Calculated properties

Task: estimate the r2SCAN result for YAg2Zn3 (space group P6/mmm).
Answer: average Bader volume of Y 16.9 Å3, average Bader volume of Ag 20.0 Å3 and average Bader volume of Zn 16.9 Å3